Calculated properties

crystal  system  functional  remark  result
hawleyite (CdS)  Hf_Cd center, Δμ_i = 0 for all elements, relative to the elemental phases  r2SCAN with HSE06 band edges  not checked against measurements  energy of defect formation with the Fermi level at the gap centre -2.25 eV; defect charge state q (E_F at midgap) 2 e
first reaction intermediate formed when the H2F3⁻ ion cleaves the Si-O bond of Si(OH)2F-OSi(OH)3 (a model cluster for SiO2) in aqueous solution  3 further explicit waters, etchant at 1 mol/L, associative path; at this point: adduct  ωB97M-V/SMD//B3LYP-D4  -  Si(central)–O(leaving) Wiberg index 0.66; IAO partial charge of the central Si 1.96 e; IAO-derived partial atomic charge on the O being displaced -1.02 e